Calculations on Al2Fe3Ga [P-3m1] with DFT (LDA) yield a bulk elastic modulus of 208 GPa.
With DFT-PBEsol, we obtain for FePt2Ti [I4/mmm] a bulk elastic modulus of 233 GPa.